Computed values

| compound | symmetry | system | method | remark | result | measured |
|---|---|---|---|---|---|---|
| Na2TaO3 (sodium tantalum oxide) | C2/m, no. 12 | - | r2SCAN | - | hole mass (harmonic mean over directions) 1.826 m_e | - |
| W2SSeTe2 | P3m1, no. 156 | at p = 0.5 GPa | r2SCAN+rVV10 | - | hole mass (harmonic mean over directions) 0.878 m_e | - |
| PbGeO2 | Cm, no. 8 | - | mBJ | doubtful | hole mass (harmonic mean over directions) 2.683 m_e | - |
| PbZrSrBaO6 | Pmmm, no. 47 | fixed BaSrZrTiO6 cell | r2SCAN | doubtful | hole mass (harmonic mean over directions) 0.706 m_e | - |
| PdSeO4 | C2/c | +2.4% shear strain between [100] and [010] | PBE | - | hole mass (harmonic mean over directions) 3.518 m_e; energy relative to the unstrained cell 0.658 meV/atom; shear stress 0.474 GPa | - |
| ordered In0.5Ga0.5N | P3m1, no. 156 | -1.5% isotropic strain within the (11-20) plane | revPBE+D3(BJ) | - | hole mass (harmonic mean over directions) 0.144 m_e | - |
| PbB2SiO6 | R-3, no. 148 | - | PW91 | - | hole mass (harmonic mean over directions) 1.457 m_e | - |
| MgBi2TiO6 (magnesium bismuth titanium oxide) | R3, no. 146 | +0.8% isotropic strain within the (0001) plane | RPBE | doubtful | hole mass (harmonic mean over directions) 1.502 m_e | - |
| ScGaAl2N4 | Pm | +4.5% biaxial strain in the (010) plane | PBE | doubtful | hole mass (harmonic mean over directions) 1.267 m_e | - |
| ZnPbSSe | P3m1, no. 156 | at p = 6 GPa | GLLB-SC | - | hole mass (harmonic mean over directions) 0.648 m_e | - |
| zirconium(IV) chloride | P2/c, no. 13 | -1.5% uniaxial strain parallel to [010] | r2SCAN | doubtful | hole mass (harmonic mean over directions) 1.819 m_e | - |
| HfSiC2 | P3m1, no. 156 | - | PBEsol | - | hole mass (harmonic mean over directions) 0.772 m_e; shear modulus (Hill average) 35.03 GPa; Young's modulus (Hill average) 98.55 GPa; elastic constant C11 297.6 GPa; elastic constant C12 102.8 GPa | - |
| Hf2PtNiGe2 (hafnium platinum nickel germanide) | P-4m2, no. 115 | - | PBEsol | doubtful: the gap is so narrow that the bands may be inverted | hole mass (harmonic mean over directions) 0.435 m_e | - |
| PbBi2HfO6 | Pmm2 | - | PBEsol | - | hole mass (harmonic mean over directions) 1.101 m_e | - |
| ordered Ge0.1Si0.9 | I-4m2, no. 119 | +1.6% uniaxial strain parallel to [100] | GFN1-xTB (tight binding) | - | hole mass (harmonic mean over directions) 0.296 m_e; energy relative to the unstrained cell 2.068 meV/atom; uniaxial stress, positive in tension 1.845 GPa | - |
| ordered W0.75Mo0.25Se2 | Imm2, no. 44 | -2.25% isotropic strain within the (010) plane | PBE | doubtful | hole mass (harmonic mean over directions) 0.591 m_e | - |
| WSSe | P-6m2 | -3% biaxial strain in the (0001) plane | GFN1-xTB (tight binding) | - | hole mass (harmonic mean over directions) 1.476 m_e; energy relative to the unstrained cell 23.07 meV/atom; mean in-plane stress, positive in tension -7.396 GPa | - |
| Cu4TiS4 (copper titanium sulfide) | I-42m, no. 121 | - | PBE | - | hole mass (harmonic mean over directions) 1.437 m_e | - |
| pre-perovskite PTO | I4/m, no. 87 | - | PBEsol | - | hole mass (harmonic mean over directions) 1.143 m_e | - |
| LaYSc2O6 (lanthanum yttrium scandium oxide) | Cm, no. 8 | - | LDA | - | hole mass (harmonic mean over directions) 1.786 m_e | - |
| InGa3N4 | P3m1 | -3% uniaxial strain along [0001] | mBJ | - | hole mass (harmonic mean over directions) 0.726 m_e | - |
| InB7N8 | Cmm2 | at 2 GPa | optB86b-vdW | doubtful | hole mass (harmonic mean over directions) 0.706 m_e | - |
| 4H-silicon carbide | - | +1.6% isotropic strain within the (11-20) plane | GFN1-xTB (tight binding) | - | hole mass (harmonic mean over directions) 0.991 m_e; energy relative to the unstrained cell 8.023 meV/atom; mean in-plane stress, positive in tension 7.000 GPa | unstrained SiC (4H, P63mc): hole mass 1 m_e (density-of-states) |
| K5Sr2Sb3 (potassium strontium antimonide) | I4/mmm, no. 139 | - | PBE+D3(BJ) | doubtful | hole mass (harmonic mean over directions) 0.496 m_e | - |